Calculations on the gas-phase dissociation Ni(allyl)⁻ → Ni + allyl⁻ with ωB97M-V//ωB97X-D3(BJ) (remark: not checked against measurements) yield a D(0 K) of 2.08 eV.

Calculations on F-43m InAs containing 2.8×10²⁰ cm⁻³ of Ge_As defects (1.56% of As sites) (periodic array of neutral dopants, at the undoped r2SCAN+rVV10 lattice, no spin-orbit coupling) with LAK on r2SCAN geometries (remark: not checked against measurements) yield a penetration of the Fermi level into the valence band of the impurity-free host with as many holes in a uniform negative background of 0.111 eV.

Calculations on B at the Σ7 (213̄0) symmetric tilt boundary about [0001] in hcp Ru (interstitial, 1.64 solute atoms per nm²) with PBEsol + Landauer transport (remark: the same calculation in r2SCAN missed its lab check on pure metals' clean boundaries; may not be converged) yield an excess specific resistance relative to the clean boundary of 0.045 fΩ m², an area-normalized resistance of 0.624 fΩ m², a mean electron reflectivity of 47.7 % and a Landauer conductance per unit area of 0.7634 ×10¹⁵ S/m².

Calculations on Pca2₁ Hf₀.₅Zr₀.₅O₂ with 3.12% Ca on cation sites, compensated by vacancies on 1.56% of O sites ((111) film at -1% biaxial strain, one quasi-random Zr16Hf15CaO63 cell, lowest unconstrained path found for polarization reversal in 32 formula units) with DFT (LDA) (remark: not checked against measurements) yield a ferroelectric switching barrier of 40.6 meV per formula unit.

With a mean-field microkinetic model on rev-vdW-DF2 (worse than guessing on published processes), we obtain for thermal ALD of Ir on Ir(111) from Ir(MeCp)(cod), then H2 (doses: 10 Pa for 2 s then 100 Pa for 10 s, with 5 s purges, cod: 1,5-cyclooctadiene) (remark: this model missed its lab check; the model has no sink for the precursor's carbon, so any that stays limits growth; self-limited growth, with solid C favoured) a net per-cycle Ir growth at 400 °C of 0.51 atoms/nm².

Calculations on a C atom occupying an O lattice site neighboring a C atom occupying an O lattice site in monoclinic hafnium dioxide (space group #14) (charge +2, on the O site with 3 Hf at 2.04 to 2.14 Å, atom: C with 1 C at 1.25 Å and 3 Hf at 2.35 to 2.69 Å, part of the defect) with r2SCAN ΔSCF (remark: such values missed their lab check) yield a ΔEB(C 1s) relative to C_i (q = +4) of -7.95 eV, an initial-state C 1s binding-energy shift with respect to the C interstitial with charge +4 of -7.06 eV and a final-state screening term in ΔEB(C 1s) relative to C_i(q = +4) of -0.89 eV.

Calculations on a Zn atom (with a share of the trapped electrons; neighbours O at 1.95 and 2.09 Å; nearest metal Ga at 2.49 Å; 1.45 Å from the defect) at an O vacancy (charge 0; the missing O was bonded to 1 Ga and 2 Zn; nearest metals Zn at 1.4 Å, Ga at 1.5 Å, Zn at 2.2 Å, Ga at 3.2 Å and Ga at 3.5 Å) in gallium zinc oxide (amorphous, 1 Ga per 2 Zn) with LAK on r2SCAN geometries (remark: such values missed their lab check; a learned potential made the glass) yield a ⁶⁷Zn NMR quadrupolar coupling parameter C_Q of 38.6 MHz and a quadrupolar asymmetry parameter ηQ of 0.63.

With r2SCAN ΔSCF, we obtain for an Ag atom occupying a Zn lattice site neighboring a Zn self-interstitial in zinc monoxide (charge +1, atom: Ag with 5 O at 2.12 to 2.59 Å and 5 Zn at 2.40 to 2.66 Å, part of the defect) (remark: such values missed their lab check, which had only other elements) an Ag 3d core-level shift with respect to Ag_Zn in the -1 charge state of 2.36 eV, an initial-state contribution to the Ag 3d core-level shift relative to substitutional Ag on the Zn site in charge state -1 of 2.55 eV and an Ag 3d XPS shift due to final-state effects (referenced to silver substituting for zinc in the -1 charge state) of -0.19 eV.

Calculations on the gas-phase reaction IrCp(CO)(py) → IrCp(py) + CO (py: pyridine) with ωB97M-V//PBE0-D3(BJ) (remark: not checked against measurements) yield a bond dissociation enthalpy, ΔH_298 of 101.4 kJ/mol, a G(products) − G(reactants) at 298 K and 1 bar of 62 kJ/mol, a G(products) − G(reactants) at 500 K and 1 bar of 33 kJ/mol and a G(products) − G(reactants) at 700 K and 1 bar of 4 kJ/mol.

Calculations on a surface Ga atom (bonded to 5 O, and to Cl of the adsorbate; 1.8 Å below the adsorbate-free surface's top heavy atom) beside intact adsorbed MoO2Cl2 on amorphous InGaZnO4 with 6.9 OH per nm² (coverage 0.86 per nm²) with r2SCAN ΔSCF on r2SCAN+rVV10 geometries (remark: its lab check passed, but had no case like this; one small patch, and a learned potential made the glass; the surface is metastable, as it has a lower form; partly dissociated, with a bond stretched by over 18%; its calibration, in a metal, may not carry over; at best metastable, as a reacted form is lower; a bond of the surface opens) yield a Ga 2p3/2 core-electron binding energy (CEBE) from the adsorbate-free substrate's vacuum level on a scale anchored to one measured line of 1122.48 eV.

With LAK on r2SCAN geometries, we obtain for F-43m SiGe containing 2.2×10²⁰ cm⁻³ of Ga_Ge defects (0.926% of Ge sites) (ordered alloy, periodic array of neutral dopants, at the undoped r2SCAN lattice, no spin-orbit coupling) (remark: not checked against measurements) a CBM-referenced L-valley energy of the dopant-free host of 0.451 eV and a doping-induced change in the conduction valley offset EL − Ec of 0.002 eV.

With LAK on r2SCAN geometries, we obtain for SnO2 (P42/mnm) with Nb on 3.12% of the Sn sites (8.6×10²⁰ cm⁻³) (periodic array of neutral dopants, at the undoped r2SCAN lattice, no spin-orbit coupling) (remark: not checked against measurements; dopant states pin the Fermi level, so the carrier count is an estimate) a mean energy of the minority-spin Nb d level in the conduction band (above the valence band edge) of 4.76 eV, a bottom of the minority-spin Nb d level in the conduction band (above the valence band edge) of 4.50 eV, a top of the minority-spin Nb d level in the conduction band (above the valence band edge) of 5.10 eV, an electron occupancy of the spin-down (minority) Nb d level in the conduction band of 0.0 % and a share on Nb of the minority-spin Nb d level in the conduction band of 60 %.